{"formula": "triclinic HfSbSiSe6", "sg": "P-1, triclinic", "xc": "HSE06+D3", "volume [Å³/atom]": 24.9}